r2SCAN predicts that the Σ51 (551)[1-10] symmetric tilt grain boundary in fcc Ag has a min. Ag-Ag interatomic distance, d_min of 2.64 Å.